Calculated properties

NiRbCsCl₄ (P2₁/m); r2SCAN+U+rVV10; 5p orbital population per Cs atom (occupied states): 6.0; VBM-referenced center of mass of the occupied Cs 5p partial DOS: -6.23 eV; 4p orbital population per Rb atom (occupied states): 6.0; VBM-referenced center of mass of the occupied Rb 4p partial DOS: -8.78 eV; 3d orbital population per Ni atom (occupied states): 8.2; VBM-referenced center of mass of the occupied Ni 3d partial DOS: -3.18 eV
SrCr3(P2O7)2 (P21/c); r2SCAN+U; 3d orbital population per Cr atom (occupied states): 4.4; VBM-referenced center of mass of the occupied Cr 3d partial DOS: -1.96 eV; 3p orbital population per P atom (occupied states): 1.0; VBM-referenced center of mass of the occupied P 3p partial DOS: -8.07 eV; 2p orbital population per O atom (occupied states): 4.9; VBM-referenced center of mass of the occupied O 2p partial DOS: -5.96 eV
UPO₄F₂ (Pmmn); r2SCAN+rVV10; 6d orbital population per U atom (occupied states): 1.4; VBM-referenced center of mass of the occupied U 6d partial DOS: -5.10 eV; 5f orbital population per U atom (occupied states): 2.5; VBM-referenced center of mass of the occupied U 5f partial DOS: -2.27 eV; 3p orbital population per P atom (occupied states): 1.0; VBM-referenced center of mass of the occupied P 3p partial DOS: -6.26 eV
YCeO₂Te (I4mm); r2SCAN; 2p orbital population per O atom (occupied states): 4.8; VBM-referenced center of mass of the occupied O 2p partial DOS: -5.02 eV; 5s orbital population per Te atom (occupied states): 1.7; VBM-referenced center of mass of the occupied Te 5s partial DOS: -11.48 eV; 5p orbital population per Te atom (occupied states): 4.7; VBM-referenced center of mass of the occupied Te 5p partial DOS: -2.96 eV
GaPtF₆ (P-1); r2SCAN; 2p orbital population per F atom (occupied states): 5.5; VBM-referenced center of mass of the occupied F 2p partial DOS: -4.38 eV
Ba2Ca8Mg (P4/mmm); r2SCAN; 5p orbital population per Ba atom (occupied states): 6.0; band center ε_5p − EF of occupied Ba states: -14.31 eV
InZnY (Imm2); r2SCAN; 4d orbital population per Y atom (occupied states): 2.3; band center ε_4d − EF of occupied Y states: -2.13 eV; 3d orbital population per Zn atom (occupied states): 9.9; band center ε_3d − EF of occupied Zn states: -7.55 eV; 5s orbital population per In atom (occupied states): 1.2; band center ε_5s − EF of occupied In states: -6.19 eV
ThNaCsCl₆ (P-31c); r2SCAN+rVV10; 5p orbital population per Cs atom (occupied states): 6.0; VBM-referenced center of mass of the occupied Cs 5p partial DOS: -5.36 eV; 6d orbital population per Th atom (occupied states): 2.0; 5f orbital population per Th atom (occupied states): 0.6; VBM-referenced center of mass of the occupied Th 5f partial DOS: -0.48 eV; 3p orbital population per Cl atom (occupied states): 5.5
MnCr2TiO6 (R3); r2SCAN+U; 2p orbital population per O atom (occupied states): 5.0; VBM-referenced center of mass of the occupied O 2p partial DOS: -4.01 eV
Sr2FeAmO6 (Fm-3m); r2SCAN+U; 3d orbital population per Fe atom (occupied states): 5.6; VBM-referenced center of mass of the occupied Fe 3d partial DOS: -6.10 eV; 6d orbital population per Am atom (occupied states): 1.6; VBM-referenced center of mass of the occupied Am 6d partial DOS: -3.74 eV; 5f orbital population per Am atom (occupied states): 5.9; VBM-referenced center of mass of the occupied Am 5f partial DOS: -1.36 eV
Ti2InB2 (Cmmm); r2SCAN; 2p orbital population per B atom (occupied states): 2.6; band center ε_2p − EF of occupied B states: -4.59 eV
ZrF₄ (P4₂/m); r2SCAN; 4d orbital population per Zr atom (occupied states): 1.4; VBM-referenced center of mass of the occupied Zr 4d partial DOS: -3.52 eV; 2p orbital population per F atom (occupied states): 5.5; VBM-referenced center of mass of the occupied F 2p partial DOS: -2.12 eV